| Compound | Space group | Case | Theory | Remark | Ionization energy [eV] |
|---|---|---|---|---|---|
| BeHgS2 | Pmn21 | (010) surface, 22.9 Å film | HISS | - | 6.3 |
| Zn4HgS2Te3 | Cm | (010)-oriented surface, 6.2 Å slab | HSE06 hybrid DFT | - | 5.9 |
| TlHF2 | I4/mcm | (100)-oriented surface, 8.8 Å slab | DFT (PBEsol) | - | 6.8 |
| In2SeS | Pmn21 | (110) surface, 11.4 Å film | DFT-LDA | - | 5.7 |
| GaCd2AgO4 | I-42m | (100)-oriented surface, 10.2 Å slab | DFT (PBEsol) | - | 6.8 |
| Cd3Mg2STe4 | R3m | (11-20)-oriented surface, 6.7 Å slab | DFT (PBEsol) | - | 5.5 |
| PtTl2Cl5Br | I4mm | (100)-oriented surface, 10.4 Å slab | HSE06 hybrid DFT | - | 7.7 |
| SnScSr | P4/nmm | (100)-oriented surface, 9.5 Å slab | r2SCAN meta-GGA | - | 3.0 |
| BiCa2Sb | R3m | (11-20)-oriented surface, 4.9 Å slab | DFT (PBEsol) | - | 3.7 |
| Bi2S2Se | - | two-dimensional (2D) nanosheet | HSE06 hybrid DFT | - | 6.9 |
| Pt3MnO8 | R-3m | two-dimensional (2D) nanosheet, 1 ML | HSE06 hybrid DFT | not the ground state | 8.4 |
| CoAsTe | P213 | (001) surface, 11.8 Å film | HSE06 hybrid DFT | - | 5.2 |